{"formula": "interstitial Si near the interface of SiO2 on Si3N4", "case": "6.6 Å into the amorphous Si3N4 from interface 2, bonded to 4 N at charge +4, bonded to 1 H + 2 N + 1 Si at charge -2", "xc": "r2SCAN", "remark": "one site in one model; its rebonding leaves an atom further out short of a bond; the defect moves or rebonds away from this site; not converged with the cell's size; the same calculation in HSE06 missed its lab check", "Et − Ev (+2/0), a-Si3N4 [eV]": 1.29}